Computed values

When near-interface V_O in a HfO2/SiO2/Si(001) heterostructure (1.6 Å into the amorphous SiO2 from interface 2, the first interface of SiO2 with HfO2, at a site bonded to 2 Si, Fermi level at the VBM of Si, against O2 molecules) is calculated with HSE06 (remark: one site in one model; not checked against measurements), the formation energy, charge state 0 is 5.16 eV.

When adsorbed SiCl on Ir(111) is calculated with RPBE//rev-vdW-DF2 (remark: the same calculation in rev-vdW-DF2 missed its lab check), the formation energy relative to SiH4(g), HCl(g) and H2(g) is -2.50 eV.

When Ru(CO)2 on the (0001) surface of ruthenium precovered with 3.9 nitrogen atoms per nm² (simulation cell of 1.02 nm² in the surface plane) is calculated with r2SCAN+rVV10//rev-vdW-DF2 (remark: the same calculation in rev-vdW-DF2 missed its lab check on clean surfaces; the search may have missed a lower arrangement of the layer), the formation energy w.r.t. Ru(s) + CH4(g) + H2O(g) + H2(g) is 3.71 eV and the weakening of adsorption relative to the clean surface (positive if weaker) is 0.68 eV.

When nitrogen substituting for oxygen in amorphous indium gallium zinc oxide (In:Ga:Zn = 2:1:2) (host O site with Ga/Zn/Zn/In neighbours originally at 1.94/1.98/1.99/2.22 Å, EF at CB minimum, w.r.t. ½N2 and ½O2) is calculated with HISS (remark: a learned potential made the glass; not checked against measurements, and a related check on crystals missed; a single hole may be bound too weakly; one site in one model; includes a lasting rearrangement of the glass), the formation energy of the defect in the 0 charge state is 5.09 eV.